Computed values

Calculations on a Ga atom (neighbours O at 1.81, 1.84, 1.89 and 1.91 Å; nearest metal Ga at 3.01 Å; 6.8 Å from the defect) at an O vacancy holding one H (charge 0; as H on metal; the missing O was bonded to 1 In and 2 Ga; nearest metals Ga at 1.6 Å, In at 2.1 Å, Ga at 2.4 Å, In at 3.5 Å and Zn at 3.5 Å) in a-InGaZnO4 at a low density of 5.53 g/cm³ with r2SCAN (remark: a learned potential made the glass; this form is never the stable one in HSE06) yield a net s spin on the atom (in its PAW sphere) of 0.002 electrons, a net p spin on the atom (in its PAW sphere) of 0.003 electrons and a net d spin on the atom (in its PAW sphere) of 0.002 electrons.
With r2SCAN, we obtain for an In atom (with a share of the trapped electrons; neighbours O at 2.05, 2.10 and 2.15 Å; nearest metal In at 2.81 Å; 3.07 Å from the defect) at interstitial H (charge -1; as a hydroxyl; nearest metals In at 2.6 Å, In at 2.6 Å, Ga at 2.7 Å, Zn at 2.8 Å and In at 3.1 Å) in amorphous In-Ga-Zn oxide (In:Ga:Zn = 3:1:2) (remark: such values missed their lab check, which had only other elements; a learned potential made the glass; it may ionize in a larger cell; metals trap two of the electrons, and in HSE06 such forms are almost never as stable as charge +1) a quadrupole coupling C_Q of ¹¹⁵In of 222 MHz and a field-gradient asymmetry η of 0.84.
With rev-vdW-DF2//r2SCAN+rVV10, we obtain for EtSH adsorbed on Ge(100)-(2×1), with one Cl on each dimer atom (coverage 0.78 per nm², intact) (remark: not checked against measurements) an adsorption energy (negative if bound) of -0.25 eV.
Calculations on Rh(CH3)(CO)2 adsorbed on Rh(211) with RPBE//rev-vdW-DF2 (remark: the same calculation in rev-vdW-DF2 missed its lab check) yield a formation energy (against Rh(s), CH4(g), H2O(g) and H2(g)) of 3.38 eV.